DFT results

According to r2SCAN, PdAgAu4 (P-1) has an electrons per atom (filled shells, Pd 4d) of 9.5, a band centre from the Fermi level (filled shells, Pd 4d) of -2.09 eV, an electrons per atom (filled shells, Ag 4d) of 9.9, a band centre from the Fermi level (filled shells, Ag 4d) of -4.56 eV, an electrons per atom (filled shells, Au 5d) of 9.8 and a band centre from the Fermi level (filled shells, Au 5d) of -4.18 eV. At the r²SCAN+U level, CaFeSi2O6 (P-1) shows a mean electron mass of 0.52 m_e. According to r²SCAN+rVV10, RbInZrBr6 (P-31c) has a field gradient Vzz (Br) of 12.0 ×10²¹ V/m², a field gradient's asymmetry (Br) of 0.75, a quadrupole coupling size (Br) of 89.2 MHz and a highest NQR line (Br) of 48.6 MHz. According to r2SCAN, Co5Zn2SiB2 (P4/mbm) has a bulk modulus of 238 GPa. At the r2SCAN level, Fe15GaGe4 (P4/mmm) shows a net moment of 1.91 μB/atom. At the r²SCAN+U level, BaLa3Mn4O12 (Pmm2) shows an electrons per atom (filled shells, Mn 3d) of 4.9, a band centre from the Fermi level (filled shells, Mn 3d) of -4.47 eV, an electrons per atom (filled shells, O 2p) of 5.0 and a band centre from the Fermi level (filled shells, O 2p) of -3.82 eV. According to r2SCAN, Ca3Mg7Zn2 (R-3m) has a mean Bader basin volume (Ca) of 17.8 Å³, a mean Bader basin volume (Mg) of 21.7 Å³ and a mean Bader basin volume (Zn) of 49.8 Å³. According to r2SCAN, YMgIr2Ga2 (P-3m1) has an absorption of a small sphere in water (400 to 700 nm) of 18 μm²/μm³ and an absorption of a small sphere in water (700 to 1350 nm) of 4.8 μm²/μm³. According to r2SCAN, MgIr7 (Fm-3m) has a mean Bader basin volume (Mg) of 4.5 Å³ and a mean Bader basin volume (Ir) of 15.6 Å³. According to r²SCAN+rVV10, Li2PbCdBr6 (R3) has an electron density of states mass of 1.6 m_e, an effective density of conduction states at 300 K of 5.1e+19 per cm³, a distance to the next conduction band of 0.84 eV, a hole mass of 2.1 m_e, a hole density of states mass of 7.0 m_e and an effective density of valence states at 300 K of 4.7e+20 per cm³. According to r2SCAN, La3InGe (Fmmm) has a resistivity times mean free path along worst axis of 47.3 ×10⁻¹⁶ Ω m² and a spin polarisation of current of 3 %. According to r²SCAN+SOC, Ba3PtO4 (I4/mmm) has a valence spin splitting of 0.00 meV, a valence spin splitting coefficient α of 0.00 eV Å, a conduction spin splitting of 0.00 meV and a conduction spin splitting coefficient α of 0.00 eV Å. According to r2SCAN, Ti3Ru4Ge (Pmmm) has a colour CIELAB (L*) of 81, a colour CIELAB (a*) of 1, a colour CIELAB (b*) of -1 and a colour CIELAB (C*) of 1. According to r2SCAN, Na3LiTcO5 (P-1) has a net moment of 0.00 μB/atom. According to r2SCAN, Ba2AgAl3Ge4 (P-4m2) has an electrons per atom (filled shells, Ge 4s) of 1.4, a band centre from the Fermi level (filled shells, Ge 4s) of -8.65 eV, an electrons per atom (filled shells, Ge 4p) of 3.3 and a band centre from the Fermi level (filled shells, Ge 4p) of -3.00 eV. According to r2SCAN, Mg2Fe3Ge (P6_3/mmc) has an energy of formation of -0.03 eV/atom.